Calculated properties

MnPt10 (C2/m) by PBEsol+DMFT (remark: doubtful: differences from other cells or methods may come from unequal k-meshes, smearings or other settings) → largest paramagnetic-state d-shell local moment at long times 3.893 μB, largest instantaneous d-shell moment m_inst 4.006 μB
Hf8Ni4As3P (Cm) by PBEsol+DMFT → largest paramagnetic-state d-shell local moment at long times 0.056 μB, largest instantaneous d-shell moment m_inst 1.053 μB, quasi-particle mass in units of the bare band mass 1.080